First-principles data

formula & space group & functional & bare conduction-electron plasma energy E_p [eV] & smallest eigenvalue of the unscreened plasma frequency tensor [eV] & energy of the lowest-lying plasmon [eV] & plasmonic FOM (−Re ε/Im ε) at 633 nm & solar absorptivity of the opaque material [%] & visible transmittance T_vis at a film thickness of 10 nm [%] \\
\hline
Mg-Pt compound Mg3Pt2 & C2/m & r2SCAN meta-GGA & 5.55 & 5.26 & 14.57 & 1.0 & 26 & 30 \\